With DFT (r2SCAN), we obtain for tetragonal Co8 Fe1 (space group I4/mmm, #139) an average Bader volume of Fe of 10.7 Å³ and an average Bader volume of Co of 11.0 Å³.
With DFT (r2SCAN), we obtain for cubic Cr1 Zn6 (space group Fm-3m, #225) an average Bader volume of Cr of 12.4 Å³ and an average Bader volume of Zn of 15.8 Å³.
Calculations on hexagonal La1 Mg1 Zn4 (space group P6/mmm, #191) with DFT (r2SCAN) yield an average Bader volume of La of 24.6 Å³, an average Bader volume of Mg of 6.4 Å³ and an average Bader volume of Zn of 22.0 Å³.
With r2SCAN+rVV10, we obtain for monoclinic C6H5O3N (space group P2_1/m, #11) an average Bader volume of C of 9.2 Å³, an average Bader volume of H of 5.1 Å³, an average Bader volume of O of 16.5 Å³ and an average Bader volume of N of 9.1 Å³.
With r2SCAN+rVV10, we obtain for CdMnSe2 (space group P3m1) an average Bader volume of Cd of 21.6 Å³, an average Bader volume of Mn of 15.6 Å³ and an average Bader volume of Se of 34.5 Å³.
With r2SCAN+rVV10, we obtain for triclinic HgC12N6H8Br2 (space group P-1, #2) an average Bader volume of Hg of 22.9 Å³, an average Bader volume of C of 9.5 Å³, an average Bader volume of N of 13.7 Å³, an average Bader volume of H of 6.6 Å³ and an average Bader volume of Br of 38.3 Å³.
Calculations on hexagonal Na12 Rb2 Te7 (space group P-6, #174) with r2SCAN+rVV10 yield an average Bader volume of Rb of 31.8 Å³, an average Bader volume of Na of 10.9 Å³ and an average Bader volume of Te of 65.5 Å³.
Calculations on trigonal Cr1 O6 Se1 Tl1 (space group P312, #149) with DFT (r2SCAN) yield an average Bader volume of Tl of 15.7 Å³, an average Bader volume of Cr of 7.4 Å³, an average Bader volume of Se of 6.5 Å³ and an average Bader volume of O of 12.0 Å³.